Calculated properties

r²SCAN gives the polar Pca2₁ phase of ZrO$_{2}$ with 3.12 cat.% Ca and compensating vacancies on 1.56% of O sites ((001) film at -1% biaxial strain, one quasi-random Zr31CaO63 cell, single domain, axis 1 the long one and 3 along the polarization as counted from fluorite) (remark: not checked against measurements) an e$_{33}$ of -0.96 C/m2, an e$_{31}$ of -1.05 C/m2, an e$_{32}$ of -1.81 C/m2, an e$_{15}$ of -0.14 C/m2 and an e$_{24}$ of 0.75 C/m2.
PBEsol ΔSCF on r2SCAN+rVV10 geometries predicts that a surface Hf atom (bonded to 6 O, and to N of the adsorbate; 1.5 Å below the adsorbate-free surface's top heavy atom) beside the adsorbed product of the step O-Hf(NEt2)3* + H2O → O-Hf(NEt2)2(OH)* + HNEt2 (earlier: Hf(NEt2)4 binds at O-H and loses NEt2 as HNEt2) on hydroxylated m-HfO$_{2}$(-111) slab with 2.3 singly coordinated and 2.3 bridge-bonded OH groups per nm² of surface (coverage 0.76 per nm²) (remark: its lab check passed, but had no case like this; its calibration, in a metal, may not carry over; the product may have lower forms; less sure for a transition metal in a compound) has a Hf 4f7/2 core-electron binding energy (CEBE) from the adsorbate-free substrate's vacuum level on a scale anchored to one measured line of 21.05 eV.
rev-vdW-DF2 gives Ta(NH$_{2}$)F$_{2}$* → Ta(NH)F$_{2}$* + H* on the N-terminated ε-TaN(10-11) surface (remark: this method missed its lab check) a forward barrier E$_{a}$,fwd, referenced to the adsorbed reactant of 1.05 eV.
rev-vdW-DF2 gives the reaction SiClF* → SiF* + Cl* on Si-terminated IrSi(011) (axes b < a < c) (remark: not checked against measurements) a ΔE$_{rxn}$ (species adsorbed separately) of 0.04 eV.
rev-vdW-DF2 predicts that the reaction Ir(hfac)(CO)2* → Ir(CO)2* + hfac* on Ir(211) (hfac: hexafluoroacetylacetonate) (remark: this method missed its lab check) has a forward barrier E$_{a}$,fwd, referenced to the adsorbed reactant of 0.31 eV and a transition-state energy referenced to the vapour-phase reactant of -3.90 eV.
GGA-PBEsol predicts that polar orthorhombic (Pca21) ZrO2 with Si on 6.25% of the cation sites ((001) film at -2% biaxial strain, one quasi-random Zr30Si2O64 cell, uniform polarization reversal with the polar and spacer layers swapping roles) (remark: the same calculation in r2SCAN+rVV10 missed its lab check; real films switch at far lower fields) has an intrinsic coercive field for forward switching, from the steepest slope of the energy path of 4.2 MV/cm and an intrinsic E$_{c}$ from the steepest slope of the path (backward) of 7.2 MV/cm.
scalar-relativistic MP2 predicts that an isolated N⁰–La⁰ atom pair (lowest electronic state found, spin-unrestricted) (remark: unlike r2SCAN's) has an excess of α over β electrons at an interatomic distance of 0.8 Å of 0.00.
BEEF-vdW on rev-vdW-DF2 geometries gives an ordered monolayer of the thiol C12H10S (R-SH → RS* + ½ H2, R = biphenyl-4-yl) on bare Cu(111) (3.64 molecules per nm², 1 per cell) (remark: this kind of calculation missed its lab check; without the metal adatoms that real thiolates bind; such changes were mostly too negative) a work function shift ΔΦ on coating of -0.89 eV.
rev-vdW-DF2 gives the β-Mo$_{2}$N(001) surface reaction MoO(NH)Cl(ad) + H(ad) → MoO(NH)(ad) + HCl(ad) (Mo/N termination) (remark: this method puts whole depositions too far uphill) a ΔE$_{rxn}$ (species adsorbed separately) of 1.54 eV.
r²SCAN gives the point defect Au$_{In}$ in bixbyite diindium trioxide (Ia-3) (S6-symmetric In site, charge +2) a nearest-neighbor Au–O distance (6 O atoms) of 2.03 Å and a radial force constant k$_{r}$ between Au and each of its 6 nearest O neighbours of 11.4 eV/Å².
HSE gives As on Ta's site in B-Ta2O5 (C2/c) (remark: a charge may not be stable) a photoluminescence linewidth at 300 K for recombination of a conduction-band electron with the defect in charge state +1 of 0.79 eV.
B3LYP-D4/C-PCM gives the first transition state in the aqueous cleavage of the Ge-O bond of Ge(OH)3-OSiH3 (a cluster model of SiGe's oxide) by H3PO4 (3 further explicit waters, etchant at 1 mol/L, associative path; at this point: Ge-O forms) a d(Ge–O) for the bond to the leaving group of 1.772 Å, an imaginary-mode frequency ν$_{i}$ (magnitude) of 51 cm⁻¹, a forming Ge–O bond distance of 2.689 Å and a bond angle between the attacking and departing groups of 175 °.
ωB97M-V//PBE0-D3(BJ) gives the gas-phase reaction Ir(EtCp)(cod) → Ir(EtCp) + cod (cod: 1,5-cyclooctadiene) (remark: not checked against measurements) a bond dissociation energy at 298 K (as an enthalpy) of 489.3 kJ mol⁻¹, a G(products) − G(reactants) at 298 K and 1 bar of 417 kJ mol⁻¹, a G(products) − G(reactants) at 500 K and 1 bar of 367 kJ mol⁻¹ and a G(products) − G(reactants) at 700 K and 1 bar of 318 kJ mol⁻¹.
rev-vdW-DF2//r2SCAN+rVV10 predicts that tricarbonyl(cycloheptatriene)molybdenum adsorbed on a full inhibitor layer of aniline (bound by aniline + OH* → C6H6N* + H2O; 4.5 per nm²), less one molecule per cell, on a-Al$_{2}$O$_{3}$ slab with 7.2 surface OH per nm² (1.11 nm² cell) (remark: not checked against measurements; one patch of a glass that a learned potential made; the slab has a lower form) has a molecular adsorption energy (negative if bound) of -0.61 eV.
PBE0-D3(BJ)/SMD//B3LYP-D4 gives the aqueous-phase peroxyacetic acid oxidation of the Si-H bond in a SiH(GeH$_{3}$)$_{2}$-H cluster representing SiGe (3 further explicit waters, etchant at 1 mol/L, one-step oxidation) (remark: this method missed its lab check) a Gibbs free energy of the reactant complex relative to the separated reactants at 25 °C of 21.8 kJ mol⁻¹, a G$_{TS}$ − ΣG(isolated reactants) (25 °C, Si-O and H-O formed, Si-H and O-O cleaved, 2 H transferred) of 112.5 kJ mol⁻¹ and a Gibbs free energy of the product complex relative to the separated reactants at 25 °C of -385.6 kJ mol⁻¹.
r²SCAN predicts that GaN (P63mc) at a doping level of 1.2×10²¹ cm⁻³ (2.78% substitution of Ga by Zn) (periodic array of neutral dopants, at the undoped r2SCAN lattice, no spin-orbit coupling) (remark: the same calculation in HSE06 missed its lab check) has an optical (conductivity) effective mass of holes in the c direction (undoped host, RBA, same carrier density) of 1.46 m_e and a Drude optical mass transverse to c for the rigid valence bands of the undoped host with the same number of holes of 1.44 m_e.
HSE predicts that the point defect V$_{Zr}$ in hafnium zirconate (Pc) (net spin 0 μB at charge -2 and 1 μB at charge -3, in a metastable form at charge -2) (remark: one charge is never the lowest (negative U)) has a generalized coordinate change ΔQ, charge states -2/-3 of 5.00 amu^½ Å and a ΔR$_{max}$ between charge states -2 and -3 of 0.52 Å.
scalar-relativistic LDA gives an isolated Na⁰–In⁰ atom pair (lowest electronic state found, classical scattering by the repulsive part of the potential, by centre-of-mass energy) (remark: not checked against measurements) a momentum transfer cross-section σ$_{mt}$ at a collision energy of 100 eV of 3.55 Å², a momentum transfer cross-section σ$_{mt}$ at a collision energy of 300 eV of 2.13 Å², a momentum transfer cross-section σ$_{mt}$ at a collision energy of 1000 eV of 1.04 Å² and a momentum transfer cross-section σ$_{mt}$ at a collision energy of 3000 eV of 0.494 Å².
rev-vdW-DF2//r2SCAN+rVV10 gives the reaction NH2(surface) + 1/2 Br2(g) → Br(surface) + 1/2 N2(g) + H2(g) on AlN(0001), with NH2 on three in four of the top Al atoms and NH3 on the rest, after replacing 3.0 NH2 per nm² by Br (1.00 nm² cell) (remark: not checked against measurements; a rebuilt layer, which a real surface needn't reach; the polar slab has an unscreened field) an average reaction energy from zero to this coverage of -0.43 eV.
ωB97M-V//r2SCAN+rVV10 predicts that H2O2 adsorbed on bare Si(100), with buckled dimers (p(2×2)) (coverage 0.85 per nm², intact) (remark: the same calculation in r2SCAN+rVV10 missed its lab check; at best metastable, as a reacted form is lower in r2SCAN+rVV10) has a binding energy to the surface (negative if bound) of -1.03 eV.
r2SCAN+rVV10 on rev-vdW-DF2 geometries gives an ordered monolayer of the amine C4H11N (R-NH2 → RNH2*, R = butyl) on clean TiO$_{2}$ anatase (101) (5.17 molecules per nm², 2 per cell) (remark: not checked against measurements) a SAM formation energy per molecule vs the unfunctionalized surface and gas-phase precursor (negative if exothermic) of -1.48 eV.
B2GP-PLYP-D3(BJ)//ωB97X-D3(BJ) gives the gas-phase ion-pair formation e⁻ + MeSH → CH2SH⁺ + H⁻ + e⁻ (parent molecule: methanethiol) (remark: not checked against measurements) a thermodynamic threshold energy at 0 K of 10.95 eV.
PBE0-D3(BJ)/SMD//B3LYP-D4 with no outer waters predicts that the aqueous conversion of [MoO2(C3H4O3)(OH)(H2O)]⁻ (distorted octahedral, singlet, ligand bound by 1 alcohol O and 1 carboxyl O) to [MoO2(C3H5O3)(OH)2]⁻ (octahedral, singlet, ligand bound by 1 alcohol OH and 1 carboxyl O, protonated at coordinated alcohol O) (balanced by liquid water; ligand, in any protonation state: L-lactate) (remark: not checked against measurements) has a ΔG°(25 °C) of 32.0 kJ mol⁻¹.
HSE gives H$_{i}$–V$_{B}$ in zinc-blende boron nitride (in its lowest form at each charge) (remark: not checked against measurements) a CTL (0/-1) referenced to the valence band edge, cell volume changed hydrostatically by -1.5% of 1.889 eV, a CTL (0/-1) referenced to the valence band edge, cell volume changed hydrostatically by +1.5% of 1.880 eV, a defect level (0/-1) above E$_{v}$ with +2% biaxial strain in the (001) plane, in the energetically preferred orientation of 1.632 eV, an ε(0/-1) − E$_{VBM}$ for the lowest-energy orientation under [110] uniaxial stress at -1% strain of 1.826 eV and an ε(0/-1) − E$_{VBM}$ for the lowest-energy orientation under [110] uniaxial stress at +1% strain of 1.810 eV.
r²SCAN predicts that the polar Pca2₁ phase of HfO$_{2}$ with 6.25 cat.% Er and compensating vacancies on 1.56% of O sites (stress-free, one quasi-random Hf30Er2O63 cell, uniform polarization reversal with oxygen crossing the cation planes, through Pbcm) (remark: not checked against measurements) has an energy barrier to polarisation reversal, ΔE$_{b}$ of 176.9 meV per formula unit, an energy of the switched state relative to the initial state, with the dopant sites unchanged of 3.0 meV per formula unit and a spontaneous polarization P$_{s}$ (half the switched charge along c) of 68.4 μC/cm².
RPBE//rev-vdW-DF2 predicts that iridium monoboride (Cmcm) (remark: not checked against measurements) has an E$_{f}$ of -0.23 eV/atom.
LAK on r2SCAN geometries gives an O atom (neighbours Ga at 1.83 Å (which has 4 O), Ga at 1.92 Å (4 O), Zn at 2.02 Å (4 O), Zn at 2.03 Å (4 O); 2.63 Å from the defect) at an O vacancy holding two H (charge 0; as two H on metals; the missing O was bonded to 2 Ga and 1 Zn; nearest metals Ga at 1.9 Å, Zn at 1.9 Å, Ga at 2.2 Å, Ga at 2.8 Å and In at 3.6 Å) in amorphous In-Ga-Zn oxide (In:Ga:Zn = 2:1:1) (remark: such values missed their lab check; a learned potential made the glass; includes a lasting rearrangement of the glass) a ¹⁷O quadrupole coupling constant (C_Q) of 2.19 MHz and a η (EFG) of 0.81.
HSE gives the point defect Ru$_{i}$ in cubic boron monoarsenide a nearest-neighbour Ru–B distance, charge state +1 of 1.98 Å, a nearest-neighbour Ru–B distance, charge state 0 of 2.14 Å and a nearest-neighbour Ru–B distance, charge state -1 of 2.13 Å.
vdW-DF2 gives chlorine adatom on a clean nickel (100) surface (coverage 1.04 per nm²) (remark: the same calculation in r2SCAN+rVV10 missed its lab check) a binding energy to the surface (negative if bound) of -3.28 eV and an E(adsorbate/surface) − E(surface) − ½E(Cl$_{2}$) of -2.14 eV.
PBE0-D3(BJ)//ωB97X-D3(BJ) predicts that the gas-phase dissociative electron attachment e⁻ + MnI(CO)2 → MnI(CO)⁻ + CO (remark: not checked against measurements) has a thermodynamic threshold energy at 0 K of -0.60 eV.
HSE predicts that V_O near the Si$_{4}$O$_{5}$N$_{2}$/Si(001) interface (4.3 Å into the amorphous Si4O5N2 from interface 1, at a site bonded to 2 Si) (remark: one site in one model; one charge is only metastable; this method missed its lab check; includes rebonding) has an offset ΔQ of the potential energy minima in the configuration coordinate diagram, +1/0 of 10.1 amu^½ Å.
transition-state theory on rev-vdW-DF2//r2SCAN+rVV10 predicts that HfCl4 adsorbed on a full inhibitor layer of aniline (bound by aniline → aniline*; 1.8 per nm²) on bare Pt(111) (1.67 nm² cell, gas at 10 Pa) (remark: not checked against measurements; it binds more strongly between the inhibitors; rates may be too high at low temperature; with estimated vibrations) has a lg θ$_{eq}$ for molecular adsorption at 250 °C, with no reactions considered of -2.3.